With r²SCAN, we obtain for Ga2Nb2Sc in P4/mbm a real permittivity ε′ at 633 nm of 3.6 and an ε″(633 nm) of 15.
With r²SCAN+rVV10, we obtain for Nb2Te in P4/nmm a real permittivity ε′ at 633 nm of 1.8 and an ε″(633 nm) of 24.
With r²SCAN, we obtain for AuGaMgY in F-43m a real permittivity ε′ at 633 nm of -1.0 and an ε″(633 nm) of 23.
Calculations on NSc2Te in R-3m with r²SCAN yield a real permittivity ε′ at 633 nm of 9.9 and an ε″(633 nm) of 7.9.
Calculations on Mo5V4 in C2/m with r²SCAN yield a real permittivity ε′ at 633 nm of -1.3 and an ε″(633 nm) of 29.
With r²SCAN, we obtain for Ag4Zn5Zr in P4/mmm a real permittivity ε′ at 633 nm of -11 and an ε″(633 nm) of 7.6.
Calculations on AlBa2Ga2 in C2/m with r²SCAN yield a real permittivity ε′ at 633 nm of 5.3 and an ε″(633 nm) of 22.
Calculations on AgMgSc2 in Fm-3m with r²SCAN yield a real permittivity ε′ at 633 nm of 2.8 and an ε″(633 nm) of 12.
With r²SCAN, we obtain for CaRh2Ga2 in I4/mmm a real permittivity ε′ at 633 nm of -2.7 and an ε″(633 nm) of 18.
Calculations on AuIrSr6 in C2/m with r²SCAN+rVV10 yield a real permittivity ε′ at 633 nm of -5.6 and an ε″(633 nm) of 9.4.
With r²SCAN, we obtain for Cu2Ni3Ti2 in C2/m a real permittivity ε′ at 633 nm of 11 and an ε″(633 nm) of 30.
Calculations on perovskite-type BRh3Tm with r²SCAN yield a real permittivity ε′ at 633 nm of 14 and an ε″(633 nm) of 27.
With r²SCAN, we obtain for Cu3Zn4Zr2 in Fmmm a real permittivity ε′ at 633 nm of -4.9 and an ε″(633 nm) of 28.
With r²SCAN, we obtain for Ag2BaSr2 in P4/mbm a real permittivity ε′ at 633 nm of -6.3 and an ε″(633 nm) of 13.
Calculations on MgPd14Sb in P4/mmm with r²SCAN yield a real permittivity ε′ at 633 nm of -12 and an ε″(633 nm) of 20.
With r²SCAN, we obtain for CrGa3Ru4 in I4/mmm a real permittivity ε′ at 633 nm of 4.1 and an ε″(633 nm) of 21.